First-principles data

RhAl (space group Pm-3m, cubic), 0.2 at.% excess Rh by RPBE + dilute-defect thermodynamics (remark: the same calculation in r2SCAN missed its lab check on diffusion in compounds) → E$_a$,eff(V_Al, 300 °C), formation plus migration 1.94 eV, E$_a$,eff(V_Rh, 300 °C), formation plus migration 4.68 eV, total effective activation energy Q for diffusion by the Al antisite/vacancy defect pair at 300 °C, sum of formation and migration terms 8.87 eV, total effective activation energy Q for diffusion by the Rh antisite/vacancy defect pair at 300 °C, sum of formation and migration terms 2.78 eV, Q$_{eff}$ for diffusion via divacancies at 300 °C, E$_f$ + E$_m$ 3.51 eV, effective activation energy for diffusion via the Rh interstitial at 300 °C (formation + migration) 6.24 eV
amorphous Ga$_2$O$_3$ (a-Ga$_2$O$_3$), Ga atom (bonded to 4 O at 1.84 to 1.90 Å) (the lower in coupling of 2 such), defect-free, quenched sample 4 by r²SCAN (remark: such values missed their lab check; a learned potential made the glass) → gallium-71 quadrupolar coupling C_Q 12.4 MHz, η$_Q$ 0.51
the reaction CHCHC* → CHC* + CH* on Si-terminated tetragonal MoSi2(112) by harmonic transition-state theory on r2SCAN+rVV10//rev-vdW-DF2 (remark: the same calculation in rev-vdW-DF2 missed its lab check on barriers; a much lower path may exist) → decadic logarithm of the forward rate coefficient in s⁻¹ at 200 °C -12.6, decadic logarithm of the forward rate coefficient in s⁻¹ at 300 °C -8.1, decadic logarithm of the forward rate coefficient in s⁻¹ at 400 °C -5.0
CH$_3$CH(CH$_2$)NC(CH$_3$)O(ads) → CH$_3$CH(CH)NC(CH$_3$)O(ads) + H(ads) on the Co(0001) surface by RPBE//rev-vdW-DF2 (remark: not checked against measurements) → surface reaction energy ΔE, each adsorbate in its own cell -0.08 eV
H + Mg system (two neutral atoms in free space), lowest electronic state found, relative to the separate atoms by scalar-relativistic ωB97M-V (remark: not checked against measurements) → interatomic potential at 0.6 Å 29.13 eV, interatomic potential at 0.7 Å 19.69 eV, interatomic potential at 0.8 Å 13.06 eV, interatomic potential at 0.9 Å 8.329 eV, interatomic potential at 1 Å 4.993 eV, interatomic potential at 1.1 Å 2.682 eV
amorphous InGaZnO_x (In/Ga/Zn molar ratio 2/1/1), O atom (neighbours In at 2.07 Å (which has 6 O), In at 2.09 Å (6 O), In at 2.11 Å (6 O)), defect-free, quenched sample 3, 1 eV broadening, energy scale calibrated to ZnO's measured peak by LAK with a full core hole on r2SCAN geometries (remark: such values missed their lab check; a learned potential made the glass) → onset energy of the oxygen K-edge NEXAFS spectrum at the 0.25 Mb level 531.28 eV, O K-edge XAS centroid (528–548 eV) 538.11 eV, O K-edge NEXAFS peak position (1st of 2) 533.3 eV, O K-edge NEXAFS peak energy (2nd peak out of 2) 538.5 eV
bare Mo(110), reaction [CHO2]* + MoCl5 → Cl* + [CHO2]MoCl4* at a full inhibitor layer of HCOOH (bound by HCOOH → CHO2* + ½ H2; 7.2 per nm²), 1.54 nm² cell, gas at 10 Pa by transition-state theory on rev-vdW-DF2//r2SCAN+rVV10 (remark: not checked against measurements; each molecule is taken to wait as the bound ion; from a constrained structure, not a true saddle; the constraint may raise the top; with estimated vibrations) → base-10 logarithm of the reverse rate coefficient in s⁻¹ at 400 °C 9.9
amorphous InGaZnO4 of low density (5.24 g/cm³), O atom (bonded to 1 In, 1 Ga and 1 Zn; 3.29 Å from the defect) at an O vacancy holding one H (charge -1; as H on metal; the missing O was bonded to 2 Ga and 1 Zn; nearest metals Ga at 1.8 Å, Ga at 1.9 Å, Zn at 2.4 Å, Zn at 3.1 Å and Zn at 3.3 Å) by LAK on r2SCAN geometries (remark: such values missed their lab check; a learned potential made the glass; metals trap two of the electrons, and in HSE06 such forms are almost never as stable as charge +1) → ¹⁷O NMR quadrupolar coupling parameter C_Q 4.38 MHz
Si(111) with one F on each top Si atom, etch step (*Si)3Si• + C2F6(g) → (*Si)3SiF + CF3(CF2)(g) (the dangling bond taking F from C2F6), 1.15 nm² cell by HSE06-D3(BJ)//r2SCAN+rVV10 with a ωB97M-V cluster correction (remark: r2SCAN+rVV10 missed its lab check on barriers; semilocal DFT tends to lower or remove radicals' barriers) → E(TS) − E(adsorbed state) 1.37 eV, E$_{TS}$ − E$_{separated}$ reactants 1.17 eV, activation energy of the reverse reaction, measured from the adsorbed products 1.64 eV, effective activation energy E$_a$,eff (largest uphill climb from any state to a later one, desorption included) 1.37 eV
lone H$_2$O molecule on substrate-free graphene with a C6 ring vacancy whose 6 perimeter carbon sites are occupied by nitrogen, at the transition state for passing through by r2SCAN+rVV10 → harmonic wavenumber of guest mode 7 in descending order of frequency (sheet held fixed) 223 cm-1, harmonic wavenumber of guest mode 8 in descending order of frequency (sheet held fixed) 210 cm-1, imaginary frequency along the reaction coordinate with the sheet fixed 110 cm-1
Te-substituted 3C-SiC (F-43m) at a doping level of 1.5×10²¹ atoms/cm³ (3.12% of Si lattice positions), periodic array of neutral dopants, at the undoped r2SCAN lattice, site symmetry -43m, no spin-orbit coupling by TASK on r2SCAN geometries (remark: the same calculation in HSE06 missed its lab check; another form is close in energy, and other methods may prefer it) → rigid-band electron optical effective mass of the undoped host at equal carrier density 0.385 m_e, bare plasma energy for the same number of electrons in the rigid bands of the undoped host 3.29 eV
reaction RuH2(PF3)4(g) + O3(g) → Ru(s) + 4 PF3(g) + O2(g) + H2O(g) by optB88-vdW//rev-vdW-DF2 (remark: this method missed its lab check, putting depositions too far uphill) → reaction energy (electronic) -1.65 eV, ΔG at 200 °C with each gas at 1 bar -4.73 eV, ΔG at 300 °C with each gas at 1 bar -5.35 eV, ΔG at 400 °C with each gas at 1 bar -5.96 eV